Calculated properties

Formula; Symmetry; System; Method; Remark; Result
oxygen vacancy (V_O) in amorphous indium gallium oxide with In:Ga = 1:5; -; mean of the values at the individual sites; HSE06 (relaxed in HSE06); "a learned potential made the glass; not checked against measurements"; lowest single-hop barrier, charge +2, vacancy moving 0.78 eV
α-quartz SiO2; P3221; S on O's site next to Zr on Si's site, net spin 0 μB at charge +2 and 1 μB at charge +1, in a metastable form at charge +2; DD-r²SCAN; it has rearranged away from the named sites; "generalized coordinate change ΔQ, charge states +2/+1 7.97 amu^½ Å; largest atomic displacement between the +2 and +1 charge states 0.73 Å"
parallel-stacked bilayer BN sliding from the Ab Bc to the Ab Ca configuration; -; under -2% biaxial strain, stacking listed bottom to top, anions in uppercase; optB86b-vdW; not checked against measurements; τ_max for interlayer sliding 269 MPa
non-defective Al–Sn bond near the interface of amorphous Al2O3 on the SnO(001) surface; -; 0.7 Å into the SnO from interface 1, total charge 0, reaction: Al-Sn + HF → Al-F + H-Sn; RPBE; "one path at one site in one model; may include a change elsewhere in the stack; more than one step, with one saddle converged; not checked against measurements"; forward reaction barrier 2.20 eV
niobium at the coincidence-lattice interface of iridium (111) with the titanium-terminated (111) face of TiN; -; areal solute density 1/1.02 nm⁻², commensurate 16:13 surface cells, θ = 13.9°, ε(TiN) = 0.8%, 0.8%; DFT (PBEsol); "the same calculation in r2SCAN missed its lab check; an idealized interface, with no sites tried inside the TiN; the conductor would break within itself first"; solute-induced change in the work of separation per solute atom in the Rice-Wang model, solute on the Ir side after fracture (negative = embrittling) -0.39 eV
C on Si's site with added H near the interface of HfO2 on Si(001); -; 3.2 Å into the Si from interface 1, the upper (001) face of Si against HfO2; HSE06 hybrid DFT; "one site in one model; this method missed its lab check"; A_iso(29Si) of the atom with the highest spin population, q = 0 -104.3 MHz
alpha-aluminum oxide; R-3c, No. 167; N_O–Cu_i, charge 0, C1 symmetry, local vibrational mode: the only one; r2SCAN meta-GGA; may lie within the host's longitudinal optical band; "fractional contribution of the defect's nitrogen atom to the kinetic energy of the mode 0.62; fraction of the mode's kinetic energy on one Al atom 1.85 Å from the defect N atom 0.05; fraction of the mode's kinetic energy on one Al atom 1.89 Å from the defect N atom 0.04; vibration angle of the defect's N atom with respect to the c-axis 46 degrees"
a regular C-C bond with added S near the interface of SiO2 on the polar faces of 4H-SiC (model 4); -; 1.1 Å into the 4H-SiC from interface 1, the Si face, (0001), of 4H-SiC against SiO2; HSE06 hybrid DFT; "one site in one model; one charge is only metastable; this method missed its lab check"; thermodynamic transition level ε(-1/-2) relative to the 4H-SiC valence band maximum 3.56 eV
Co6 cluster adsorbed on clean IrO2(110); -; no chemical reaction with the support; RPBE; "the same calculation in r2SCAN+rVV10 missed its lab check; may include a change of the surface itself; the thin slab distorts"; relative energy of the upright or heaped isomer with respect to the flat-lying isomer -0.06 eV
cubic boron arsenide; F-43m, No. 216; As_B–Be_B, charge -1, atom: As with 3 B at 2.05 to 2.06 Å and 1 Be at 2.13 Å, 2.1 Å from the defect; r²SCAN ΔSCF; "such values missed their lab check; one k-point can split like atoms by about 0.3 eV"; "ΔBE(As 3d) vs. defect-free bulk -0.93 eV; initial-state contribution to the As 3d core-level shift relative to the perfect crystal -0.96 eV; screening contribution to the As 3d binding-energy shift with respect to the pristine crystal 0.03 eV"
BH3 adsorbed on Ir(111) precovered with 1.9 hfac per nm²; -; 1.61 nm² cell, hfac: hexafluoroacetylacetonate; rev-vdW-DF2; -; "shortest B–Ir bond length between adsorbate and surface 2.12 Å; shortest H–Ir bond length between adsorbate and surface 1.81 Å; d(B–H) in the adsorbate 1.34 Å"
clean (0001) surface of ruthenium; -; band of the antisymmetric deformation of CH3 bonded to three Ru (4 modes per cell) at the reacting site before the step AlMe2* → AlMe* + Me* (earlier: AlMe3 monomer dissociates at its bond to Me), 1.0 nm² per periodic cell; rev-vdW-DF2; "such values missed their lab check in r2SCAN+rVV10; one Me had left the Al atom beforehand, which the equation doesn't show; other bonds also changed, which the equation doesn't show"; intensity-weighted band centre (harmonic) 1275 cm^-1
amorphous In-Ga-Zn-O (In:Ga:Zn = 1:3:2); -; "O atom (neighbours Zn at 1.84 Å (which has 3 O), Ga at 1.94 Å (5 O), In at 2.19 Å (6 O); 2.63 Å from the defect) at interstitial H (charge -1; as H on metal; nearest metals Zn at 1.8 Å, In at 2.0 Å, Zn at 2.0 Å, Ga at 3.1 Å and Zn at 3.6 Å)"; LAK ΔSCF on r²SCAN geometries; "not checked against measurements; a learned potential made the glass; usually not the lowest form at this charge; includes a lasting rearrangement of the glass; without the cell's charged background, about 0.2 eV higher per unit of positive charge"; E_B(O 1s) − ⟨E_B(O 1s, defect-free film)⟩ -1.02 eV
an N dangling bond (backed by two Si) with Se in place of the N near the interface of Si3N4 on the polar faces of GaN; -; 5.4 Å into the amorphous Si3N4 from interface 1, the Ga face, (0001), of GaN against Si3N4; TASK; "one site in one model; a metastable level in HSE06; the defect moves or rebonds away from this site; the same calculation in HSE06 missed its lab check"; defect transition level (+2/+1) above E_V of GaN 1.38 eV
formation of 2 NH2* from N2H4* on Mo(110) at a precoverage of 3.6 PF3 nm⁻²; -; slab cell with a surface area of 1.12 nm²; optB88-vdW//rev-vdW-DF2; the same calculation in rev-vdW-DF2 missed its lab check on clean surfaces' barriers; "forward activation barrier from the adsorbed reactant 0.34 eV; activation barrier for the back reaction starting from separately adsorbed products 2.73 eV; transition-state energy relative to that on the clean surface, both referenced to the gas phase -0.55 eV"
rutile titania; P4_2/mnm, No. 136; Tc_Ti defect, net spin moment: 3 μB for charge 0, 2 μB for charge -1; DD-r²SCAN; "depends on the cell's size; such values missed their lab check"; "ΔE_rel at q = 0, initial geometry q = -1 0.88 eV; mean number of phonons emitted (Huang–Rhys factor) on relaxing in charge state 0 from the charge -1 geometry 21; effective harmonic phonon energy of the q = 0 potential energy curve in the 0/-1 configuration coordinate diagram 34 meV; effective harmonic phonon energy of the q = -1 potential energy curve in the 0/-1 configuration coordinate diagram 32 meV"
gas-phase dissociation NbPhF4⁻ → NbF4⁻ + Ph; -; -; ωB97M-V//ωB97X-D3(BJ); not checked against measurements; 0 K dissociation energy 3.07 eV
ordered GeSe0.75S0.25; P-1, No. 2; H_i defect, chemically ordered alloy; r²SCAN+rVV10 with HSE06 band edges; a lower state may be missing; "highest stable charge q 1 e; minimum stable charge q_min -1 e"
zinc-blende GaAs; F-43m; Si on Ga's site next to interstitial H, in its lowest form at each charge; HSE06 hybrid DFT; the pair may not be bound; "lowest principal value of the elastic dipole tensor for q = +2, E_F = E_VBM (positive = expansive) 3.8 eV; middle eigenvalue of the elastic dipole tensor, charge state +2, E_F at the valence band maximum (positive for lattice expansion) 4.0 eV; largest principal value of the elastic dipole tensor in charge state +2 with the Fermi level at the VBM (positive for lattice expansion) 8.1 eV"
Si(110) with H termination away from the reaction site; -; reaction AsH2C(CH3)3(g) → AsHC(CH3)3* + H* (dissociative adsorption) at two top atoms that face each other across a trough (bare Si and bare Si), in-plane supercell area 1.25 nm²; r²SCAN+rVV10; "not checked against measurements; that state lies past the path's highest saddle"; E_ads of the unreacted molecule (negative = bound) -1.12 eV
freestanding (100)-oriented ZrO2 thin film 6 cation layers thick, cut from the ferroelectric orthorhombic Pca2_1 phase; -; polar along c, each face carrying 1 H2O per 26 Å² surface cell; r²SCAN+rVV10; "this method missed its lab check; the bare film is only metastable"; E_ads per H2O on the clean slab (negative if exothermic) -1.999 eV
reaction AlH2(acac)* → AlH2* + acac* on Al/Cu-terminated η2-CuAl(001) (axes b < c < a); -; acac: acetylacetonate; rev-vdW-DF2; "this method missed its lab check; no saddle was found on the path"; "E_a along the proposed path (from the adsorbed reactant) 1.39 eV; highest energy on the proposed pathway, relative to the vapor-phase reactant -1.32 eV"
ruthenium aluminide; Pm-3m, No. 221; atomic nitrogen adsorbed on the (110) surface, step-site N bonded to 1 edge plus 1 terrace Ru neighbors, non-reconstructed (5 4 -1) slab, steps ∥ [1-11], 10.9 Å terraces, 10.3 Å of step per adsorbate; DFT (PBEsol); "not checked against measurements; on a coarse k-mesh; may be a saddle"; "energy above its best site at the step (the lower of its 2 distinct values) 0.28 eV; energy above its best site at the step (the higher of its 2 distinct values) 0.50 eV"
NH3* → NH2* + H* on acac-precovered Rh(211) (1.7 acac/nm²); -; 1.78 nm² cell, acac: acetylacetonate; RPBE//rev-vdW-DF2; -; "forward activation barrier from the adsorbed reactant 1.19 eV; activation barrier for the back reaction starting from separately adsorbed products 1.24 eV"
non-crystalline Ga-Zn oxide of metal composition Ga:Zn = 1:2; -; "Zn atom (with a share of the trapped electrons; neighbours O at 1.88 and 2.01 Å; nearest metal Ga at 2.34 Å; 1.53 Å from the defect) at an O vacancy (charge 0; the missing O was bonded to 2 Ga and 1 Zn; nearest metals Zn at 1.5 Å, Ga at 1.9 Å, Ga at 2.4 Å, Ga at 2.9 Å and Zn at 3.2 Å)"; HSE06 ΔSCF on r²SCAN geometries; "not checked against measurements; a learned potential made the glass; includes a lasting rearrangement of the glass"; E_B(Zn 2p) − ⟨E_B(Zn 2p, defect-free film)⟩ 0.16 eV
a shorted capacitor of polar (Pca21) Hf0.5Zr0.5O2 (001) between RuAl(110) electrodes; -; 8 cation planes thick, ordered alloy, CsCl-type RuAl strained to fit the film, abrupt single-domain model, polarization counted from cubic fluorite, with 1/2 H added for each outermost cation at its top interface, polarized toward the top interface; LDA on r²SCAN+rVV10 geometries; not checked against measurements; internal electric field along the film normal (positive along the polarization) 1.6 MV/cm
baddeleyite-type hafnia; -; Si_Hf–Zr_Hf, charge -1, spin 1/2, about C1 symmetry, nucleus: Zr with 7 O at 2.09 to 2.22 Å, part of the defect, 3.33 Å from the atom with the most spin; r²SCAN on HSE06 geometries; "the isotropic part lacks core polarization; in a test radical the isotropic part was over 25% off the all-electron value"; axial hyperfine parameter b of ⁹¹Zr (defined by A∥ = a + 2b) 0.27 MHz
cleavage of the Si–O bond in the Ti silicate model cluster SiF3-OTi(OH)3 by aqueous HF2⁻; -; 3 additional explicit water molecules, 1 M etchant, associative mechanism; r²SCAN-D4/SMD//B3LYP-D4; "this method missed its lab check; includes the metal's uptake of water; the metal may hold too few waters; forms with a further bridge, which can be much lower, were left out"; "relative Gibbs energy of intermediate 3 (adduct, 25 °C, separated reactants = 0) -60.8 kJ/mol; Gibbs free energy change at 25 °C on going from the separated reactants to transition state 4 (breaking of the Si-O bond) -9.9 kJ/mol; ΔG_PC relative to isolated reactants (T = 25 °C) -47.4 kJ/mol"
diamond-cubic germanium; -; W_Ge defect, at the measured lattice, charge -1, spin 1/2, about D2d symmetry, nucleus: Ge with 4 Ge at 2.45 Å, 4.01 Å from the atom with the most spin, mean of 4 alike; PBEsol on HSE06 geometries; -; net unpaired spin inside the atomic Voronoi polyhedron 0.021 electrons
wurtzite Al0.67Sc0.33N(0001) film sandwiched between Ti-terminated TiN(111) electrodes under short-circuit conditions; -; 8 cation planes thick, ordered alloy with zigzag chains of the rarer cation, rock-salt TiN strained to fit the film, abrupt single-domain model, with Sc in place of all the outermost cations at its top interface, polarized toward the top interface; r²SCAN+rVV10; "not checked against measurements; the electrode is strained by up to 5.6%"; internal electric field along the film normal (positive along the polarization) 5.1 MV/cm
SiO2 on (001) silicon; -; "O atom (bonded to 2 Si at 1.64 to 1.65 Å with an angle of 136°; 3.5 Å from the defect's centre; 0.2 Å into the amorphous SiO2 from the interface) at a Si dangling bond (backed by three Si, a centre of the Pb family) (charge -1; 0.8 Å into the Si from the interface) in a stack"; PBEsol ΔSCF on HSE06 geometries; "atoms' shifts narrowly missed their lab check; one small model of the interface"; "defect-induced shift in the O 1s binding energy of the same atom -0.68 eV; O 1s initial-state shift referenced to the same atom without the defect -0.58 eV; core-hole screening contribution to the O 1s shift with respect to the same atom in the absence of the defect -0.10 eV"
(0001)-oriented β-Si3N4 with surface concentrations of 6.0 × 10¹⁴ NH2/cm² and 6.0 × 10¹⁴ NH/cm²; -; "C atom (in a molecule with no bond to the surface; bonded to 3 C and Ru; one of 3 alike) of intact adsorbed (2,4-dimethylpentadienyl)(ethylcyclopentadienyl)ruthenium, adsorbed at an areal density of 0.67/nm²"; r²SCAN ΔSCF on r²SCAN+rVV10 geometries; its lab check passed, but had no case like this; C 1s binding energy (referenced to the vacuum level of the adsorbate-free surface, calibrated to one measured line) 289.64 eV